First-principles data

We ran PBEsol on SrCu2SiS4 (space group No. 121) and found that its elastic constant C33 is 56.04 GPa, its elastic constant C44 is 25.99 GPa, its Poisson's ratio (Hill average) is 0.351, its longitudinal speed of sound in a polycrystal is 4.857 km/s, its transverse speed of sound in a polycrystal is 2.325 km/s and its elastic Debye temperature is 290.9 K. We ran PBEsol on BeTl2SiTe4 (space group No. 121) and found that its elastic constant C33 is 75.64 GPa, its elastic constant C44 is 18.22 GPa, its Poisson's ratio (Hill average) is 0.271, its longitudinal speed of sound in a polycrystal is 2.716 km/s, its transverse speed of sound in a polycrystal is 1.524 km/s and its elastic Debye temperature is 166.0 K.